[r2SCAN] monoclinic CaZn2Sn2 (C2/m, No. 12): avg. Im ε_inter for λ from 800 to 2500 nm = 28
[r2SCAN] orthorhombic Sr2Rh2Al (Immm, No. 71): avg. Im ε_inter for λ from 800 to 2500 nm = 17
[r2SCAN] orthorhombic CuAg2Al6 (Immm, No. 71): avg. Im ε_inter for λ from 800 to 2500 nm = 15
[r2SCAN] orthorhombic VRhIr (Cmcm, No. 63): avg. Im ε_inter for λ from 800 to 2500 nm = 53
[r2SCAN] tetragonal RhCu5Au2 (I4/mmm, No. 139): avg. Im ε_inter for λ from 800 to 2500 nm = 58
[r2SCAN] monoclinic PdPt3Si4 (Pm, No. 6): avg. Im ε_inter for λ from 800 to 2500 nm = 16
[r2SCAN] rhombohedral Ba3Mg2Ag7 (R-3m, No. 166): avg. Im ε_inter for λ from 800 to 2500 nm = 47
[r2SCAN] orthorhombic Ag5Sb (Cmmm, No. 65): avg. Im ε_inter for λ from 800 to 2500 nm = 31
[r2SCAN] tetragonal TaPd3Pt4 (I4/mmm, No. 139): avg. Im ε_inter for λ from 800 to 2500 nm = 65
[r2SCAN] tetragonal CeCu2Si2 (I4/mmm, No. 139): avg. Im ε_inter for λ from 800 to 2500 nm = 40
[r2SCAN] VMn2Zn (P4/mmm): avg. Im ε_inter for λ from 800 to 2500 nm = 21
[r2SCAN] LaNi3Pt2 (P6/mmm): avg. Im ε_inter for λ from 800 to 2500 nm = 42
[r2SCAN] tetragonal CrFe2Co (P4/mmm, No. 123): avg. Im ε_inter for λ from 800 to 2500 nm = 24
[r2SCAN] Zn2InGa9 (P6/mmm): avg. Im ε_inter for λ from 800 to 2500 nm = 103
[r2SCAN] LaRe2Si2 (Imma): avg. Im ε_inter for λ from 800 to 2500 nm = 20
[r2SCAN] rhombohedral Hf4C2Se (R-3m, No. 166): avg. Im ε_inter for λ from 800 to 2500 nm = 22
[r2SCAN] Sc10C3Sb4 (I4/mmm): avg. Im ε_inter for λ from 800 to 2500 nm = 22
[r2SCAN] monoclinic Y2Ir2In3 (C2/m, No. 12): avg. Im ε_inter for λ from 800 to 2500 nm = 30
[r2SCAN] rhombohedral Ga12Al6Ge (R-3, No. 148): avg. Im ε_inter for λ from 800 to 2500 nm = 96
[r2SCAN] hexagonal Nb2GaN (P63/mmc, No. 194): avg. Im ε_inter for λ from 800 to 2500 nm = 27
[r2SCAN] tetragonal U2RuC2 (I4/mmm, No. 139): avg. Im ε_inter for λ from 800 to 2500 nm = 40
[r2SCAN] Zr4GaC2S (P-6m2): avg. Im ε_inter for λ from 800 to 2500 nm = 31
[r2SCAN] tetragonal YHf4Ru5 (P4/mmm, No. 123): avg. Im ε_inter for λ from 800 to 2500 nm = 21
[r2SCAN] trigonal Mn2C (P-31m, No. 162): avg. Im ε_inter for λ from 800 to 2500 nm = 31
[r²SCAN+rVV10] Nb3S4 (P-3m1): avg. Im ε_inter for λ from 800 to 2500 nm = 11
[r2SCAN] cubic LaGa (Pm-3m, No. 221): avg. Im ε_inter for λ from 800 to 2500 nm = 38
[r2SCAN] orthorhombic PdCu2Ag (Cmmm, No. 65): avg. Im ε_inter for λ from 800 to 2500 nm = 20
[r2SCAN] orthorhombic Ca2Ir2GaAl (Ibam, No. 72): avg. Im ε_inter for λ from 800 to 2500 nm = 35
[r2SCAN] V2Mo3Ru (I41/amd): avg. Im ε_inter for λ from 800 to 2500 nm = 48
[r2SCAN] orthorhombic Y2Ga3Al (Fmmm, No. 69): avg. Im ε_inter for λ from 800 to 2500 nm = 12
[r2SCAN] orthorhombic Mn2Rh (Cmcm, No. 63): avg. Im ε_inter for λ from 800 to 2500 nm = 30
[r2SCAN] tetragonal ScNi4Zn8 (I4/mmm, No. 139): avg. Im ε_inter for λ from 800 to 2500 nm = 28